Calculated properties

When an O atom (bonded to 3 Ga; 3.78 Å from the defect) at an O vacancy (charge 0; the missing O was bonded to 3 Ga; nearest metals Ga at 1.4 Å, Ga at 1.5 Å, Ga at 2.3 Å, Ga at 3.3 Å and Ga at 3.3 Å) in amorphous form of Ga2O3 is calculated with DFT-r2SCAN (remark: such values missed their lab check; a learned potential made the glass), the ¹⁷O NMR quadrupolar coupling parameter C_Q is 4.60 MHz and the asymmetry η_Q of the quadrupole coupling tensor is 0.53.

When a single Cr atom adsorbed on monolayer WSe2 is calculated with transition-state theory on r2SCAN+rVV10 (remark: this method missed its lab check on barriers), the surface-diffusion hop rate per path, lowest-barrier direction, 25 °C is 1.1e+10 s⁻¹, the surface-diffusion hop rate per path, lowest-barrier direction, 100 °C is 3.5e+10 s⁻¹ and the surface-diffusion hop rate per path, lowest-barrier direction, 250 °C is 1.3e+11 s⁻¹.

When the recoil ejection of GeCl from the surface of Si0.5Ge0.5(100) (2×1), H-capped on every dimer atom, with 6.5 nm⁻² of the H exchanged for Cl (collective outward surface-normal kick of GeCl, 2 Ge-Ge and 1 Ge-Si substrate bonds, Ge 2.05 Å below the highest atom, 1.22 nm² cell, 0 K) is calculated with HSE06 on r2SCAN geometries (remark: not checked against measurements), the unrelaxed removal energy of neutral GeCl (all atoms fixed) is 5.11 eV.

When a perovskite superlattice with BaTiO3 and BaZrO3 layered parallel to the (001) plane (repeating sequence of 1 then 1 cation planes, unstressed cell) is calculated with HSE06 on r2SCAN+rVV10 geometries (remark: not checked against measurements), the ΔE_f w.r.t. 0.5 BaTiO3 + 0.5 BaZrO3 (both perovskite) is 11.3 meV per formula unit.

We ran DFT-HSE06 on germanium interstitial migration in cubic Sc2O3 (space group Ia-3) (path: the lowest for long-range travel, charge 0) (remark: not checked against measurements) and found that its lowest principal value of the migration dipole tensor, P_saddle − ⟨P_ground⟩ with the ground state averaged over its orientations (positive when it dilates the lattice) is -4.2 eV, its middle eigenvalue of ΔP = P_saddle − ⟨P_ground state⟩, with ⟨ ⟩ the average over orientations (positive for lattice expansion) is 6.9 eV and its max. principal value of the migration dipole tensor, transition state minus orientational average of the ground state (> 0 for expansion) is 14.2 eV.

We ran DFT-PBEsol on a single Al atom adsorbed on Mo(211) (remark: the same calculation in r2SCAN+rVV10 missed its lab check on metal adatoms) and found that its atomic adsorption energy with respect to the isolated atom (negative means binding) is -4.867 eV.

When the reaction Mg-O-H* + ZrCl4 → Mg-O-ZrCl3* + HCl (next cycle's ligand exchange; following O-H* + MgCp2 → O-Mg(C5H5)* + CpH and then O-Mg(C5H5)* + H2O → O-Mg(OH)* + CpH; the grafted Mg is bonded to two O and one OH of the surface) on (101) surface of α-cristobalite SiO2 with 4.9 Q³ silanols per nm² (1.63 nm² supercell) is calculated with r2SCAN+rVV10 (remark: includes a rearrangement of the surface; other bonds change too; the reference surface relaxed to a lower form; the starting fragment isn't quite the equation's; the surface rearranged as it relaxed), the vibrational zero-point contribution to the adsorption energy ΔE_ads in the pre-reaction complex is -0.05 eV.

When a C atom (in C4O4W; bonded to O and W, and to 3 Ta of the surface; C-O 1.40 Å, C-W 2.26 Å, C-surface Ta 2.10 to 2.38 Å; one of 2 alike) of the adsorbed product of the step W(CO)5* → W(CO)4* + CO* (earlier: W(CO)6 dissociates at its bond to CO) on bare Ta(110) (coverage 0.81 per nm²) is calculated with RPBE ΔSCF on r2SCAN+rVV10 geometries (remark: its lab check passed, but had no case like this; the product may have lower forms), the C 1s core-level binding energy relative to E_F (calibrated against one experimental peak) is 284.44 eV.